DFT results

Within DFT-r2SCAN, a substitutional carbon impurity at the nitrogen site (CN) (site 8 of 8) in Si5GeN8 (Cc) (substitution level 1/16) is found to have a lattice constant a of 7.818 Å, a lattice constant b of 13.64 Å, a lattice constant c of 5.709 Å, a mean distance from the doped site to its 3 nearest neighbours of 1.815 Å and a change in volume per atom of 1.372 %. Within DFT-PBE, Se substituting for Br (site 1 of 2) in CuHgSBr (Pmma) (12.5% Se) is found to have a lattice constant a of 9.966 Å, a lattice constant b of 4.076 Å, a lattice constant c of 9.880 Å, a mean distance from the doped site to its 2 nearest neighbours of 2.466 Å and a change in volume per atom of -0.151 %. Within DFT-r2SCAN, a substitutional niobium impurity at the vanadium site (Nb_{V}) (site 7 of 7) in Al4V7TiC4 (Pm) (x_Nb = 14.3%) is found to have a lattice constant a of 5.072 Å, a lattice constant b of 2.933 Å, a lattice constant c of 13.33 Å, a mean distance from the doped site to its 3 nearest neighbours of 2.147 Å and a change in volume per atom of 3.055 %. Within DFT (LDA), Bi substituting for Si in NiSi2 (Fm-3m) (25% Bi) is found to have a lattice constant a of 5.735 Å, a mean distance from the doped site to its 4 nearest neighbours of 2.633 Å and a change in volume per atom of 22.40 %. A substitutional yttrium impurity at the gadolinium site (YGd) in A-type Gd2O3 (substitution level 1/12) was studied in DFT-PBEsol, where its lattice constant a equals 3.697 Å, its lattice constant c equals 5.831 Å, its mean distance from the doped site to its 7 nearest neighbours equals 2.365 Å and its change in volume per atom equals -0.366 %. Within DFT-r2SCAN, nitratine (NaNO3) is found to have a lattice constant a of 5.063 Å and a lattice constant c of 16.26 Å. As measured, it has a = 5.08, c = 16.84 Å (soda-niter). A substitutional copper impurity at the gold site (CuAu) in AuLa (Cmcm) (1-in-12 doping, with -0.5% equibiaxial strain parallel to (001)) was studied in DFT-PBEsol, where its lattice constant a equals 3.912 Å, its lattice constant b equals 11.31 Å, its lattice constant c equals 4.761 Å, its mean distance from the doped site to its 9 nearest neighbours equals 3.084 Å and its change in volume per atom equals -0.549 %. Si substituting for Al (site 2 of 3) in ScAlN2 (P3m1) (11.1% Si) was studied in DFT-PBEsol, where its lattice constant a equals 3.290 Å, its lattice constant c equals 15.59 Å, its mean distance from the doped site to its 4 nearest neighbours equals 1.807 Å and its change in volume per atom equals -0.514 %.